First-principles data

formula  symmetry  method  result
Hf$_{2}$TiNi$_{2}$Pd$_{2}$As$_{4}$  Pm, no. 6  r2SCAN  titanium electric field gradient (V$_{zz}$) -0.76 ×10²¹ V/m²; quadrupole asymmetry parameter for titanium 0.99; Ti quadrupolar coupling constant C$_{Q}$ (absolute value) 4.52 MHz; Ti NQR frequency ν$_{NQR}$ (highest line) 0.867 MHz
C6H10Ag2I2N2S2  P-1  r²SCAN+rVV10  elastic stiffness C45 0.6 GPa; elastic stiffness C46 0.1 GPa; elastic stiffness C56 2.3 GPa
FeCo  P4mm  r2SCAN  D(E$_{F}$) 0.43 per eV per atom
GdMnCl$_{6}$  C2, no. 5  r²SCAN+U+rVV10  mean energy of the filled chlorine 3p states measured from the valence band edge -2.22 eV
CsPr$_{2}$Ag$_{3}$Te$_{5}$  Cmcm, no. 63  r²SCAN+rVV10  ΔH$_{f}$ -1.07 eV atom⁻¹
Ca$_{3}$PuTi$_{4}$O$_{12}$  Pm, no. 6  r²SCAN+U  minimum Ti–O interatomic distance 1.94 Å; minimum Ca–O interatomic distance 2.34 Å; minimum Pu–O interatomic distance 2.37 Å
Ba$_{3}$CaPdO$_{6}$  R$\bar{3}$c, no. 167  HSE06  calculated minimum direct band gap 3.51 eV; calculated E$_{gap}$ with SO coupling 3.51 eV
Cs$_{2}$Cu(SeO$_{3}$)$_{2}$  C2/m, no. 12  HSE06  calculated minimum direct band gap 3.03 eV